First-principles data

| Compound | Space group | Case | Theory | Remark | Result | measured |
|---|---|---|---|---|---|---|
| YCoRuB$_2$ | No. 119 | - | r2SCAN | - | mean Bader atomic volume of yttrium 14.6 Å3; mean Bader atomic volume of cobalt 12.1 Å3; mean Bader atomic volume of ruthenium 16.5 Å3; mean Bader atomic volume of boron 11.3 Å3 | - |
| CaAl2Si2O7(OH)2·H2O | Pnma | - | r2SCAN shifted to the HSE06 gap | - | n(0) 1.64; high-frequency dielectric constant 2.70; refractive index at a wavelength of 589 nm 1.65; long-wavelength birefringence 0.025; birefringence at 589 nm 0.026; Abbe number 83 | CaAl2Si2O7(OH)2(H2O) (lawsonite, Cmcm): size of the birefringence 0.019 (at 589 nm) |
| CaY$_8$ | No. 139 | - | r2SCAN | - | d ln μ/d ln V of the magnetic moment μ 1.04; K 35.4 GPa | - |
| CaIrZnSn | No. 12 | - | r2SCAN | - | V$_{zz}$(Ca) -3.68 ×10²¹ V/m²; η of the EFG at Ca 0.79; Ca quadrupolar coupling constant C$_Q$ (absolute value) 3.63 MHz; maximum calcium nuclear quadrupole resonance (NQR) frequency 0.725 MHz; V$_{zz}$(Zn) 8.83 ×10²¹ V/m²; η of the EFG at Zn 0.05 | - |
| CoV$_2$O$_6$ | No. 15 | - | r2SCAN+U | - | occupation n_3d per Co atom 7.1; DOS-weighted average of E − E$_{VBM}$ over occupied Co 3d states -2.43 eV; occupation n_3d per V atom 2.9; DOS-weighted average of E − E$_{VBM}$ over occupied V 3d states -3.92 eV; occupation n_2p per O atom 4.8; DOS-weighted average of E − E$_{VBM}$ over occupied O 2p states -3.02 eV | - |
| α-AlF$_3$ | - | - | GW (G₀W₀@r2SCAN) | - | calculated electronic band gap 13.7 eV | band gap 11.0 eV (approximate value) |
| Sc5Co4Ga | P4/mmm | - | r2SCAN | - | d ln μ/d ln V of the magnetic moment μ 1.85; K 95.3 GPa | - |
| Mg5Ir2 | P63/mmc | - | r2SCAN | - | real part of the dielectric constant at a wavelength of 633 nm -4.7; dielectric loss factor ε″ at 633 nm wavelength 16 | - |
| ordered Ta$_{0.5}$Nb$_{0.5}$Zn$_2$ | No. 216 | - | r2SCAN | - | DOS at E$_F$ 0.38 per eV per atom | - |
| HfIrCuIn | No. 216 | 193Ir Mössbauer parameters | r2SCAN | - | Ir isomer shift relative to Ir metal 0.85 mm/s; electric quadrupole splitting at the iridium nucleus 0.00 mm/s | - |
| BaCr$_2$O$_4$ | No. 59 | - | r2SCAN+U | - | Curie–Weiss temperature -126 K | - |
| Mg$_2$ZnIn$_8$ | No. 123 | - | r2SCAN | metallic, and in good metals electrons carry most of the heat | Pugh's ratio B/G 6.28; speed of sound (longitudinal) 2.91 km s⁻¹; speed of sound (transverse waves) 1.06 km s⁻¹; average sound speed v$_{avg}$ 1.20 km s⁻¹; θ$_D$ 123 K; minimal lattice thermal conductivity (k$_{min}$) 0.33 W/m·K | - |